First-principles data

bare amorphous InGaZnO4, surface Zn atom (bonded to 3 O, and to O of the adsorbate; 1.6 Å below the adsorbate-free surface's top heavy atom) beside reacted hexafluoroacetylacetone (enol) (split into C5HF6O2 (on In and Zn) and H (on O)), coverage 0.86 per nm² by PBEsol ΔSCF on r2SCAN+rVV10 geometries (remark: its lab check passed, but had no case like this; one small patch, and a learned potential made the glass; other products may be lower) => E_B(Zn 2p3/2) − E_B(substrate Zn 2p3/2) 0.36 eV
hydroxylated wurtzite ZnO(0001), with 5.6 bridging OH per nm², surface Zn atom (bonded to 3 O, and to N of the adsorbate; 1.1 Å below the adsorbate-free surface's top heavy atom) beside the adsorbed product of the step O-H* + Zr(NMe2)4 → O-Zr(NMe2)3* + HNMe2, coverage 0.92 per nm² by HSE06 ΔSCF on r2SCAN+rVV10 geometries (remark: its lab check passed, but had no case like this; the slab has an unscreened polarization field; the slab's own field lowers the top's lines by roughly 0.2 eV against the substrate's; the product may have lower forms) => E_B(Zn 2p3/2) − E_B(substrate Zn 2p3/2) 0.21 eV
β-Si3N4 (0001) surface without adsorbates, Zn atom (in C2H5Zn; bonded to C, and to 3 N and Si of the surface) of reacted ZnEt2 (split into C2H5Zn (on N and Si) and C2H5 (on Si)), areal coverage of 0.67 per square nanometer by r2SCAN ΔSCF on r2SCAN+rVV10 geometries (remark: not checked against measurements; the surface is metastable, as it has a lower form; other products may be lower; less sure, as electrons probably drifted into a level that the hole pulls down) => core-level Zn 2p3/2 binding-energy shift (relative to Zn bonded to 2 C in gaseous ZnEt2) 0.12 eV, final-state (screening) part of the Zn 2p3/2 shift (relative to Zn bonded to 2 C in gaseous ZnEt2) -1.18 eV
zinc-blende ZnS(110), with one H2S for each top Zn, a third of them split into SH and H, surface Zn atom (bonded to 4 S; 2.0 Å below the surface's top heavy atom; one of 6 alike) by PBEsol ΔSCF on r2SCAN+rVV10 geometries (remark: its lab check passed, but had no case like this; the surface is metastable, as it has a lower form) => E_B(Zn 2p3/2) − E_B(substrate Zn 2p3/2) 0.11 eV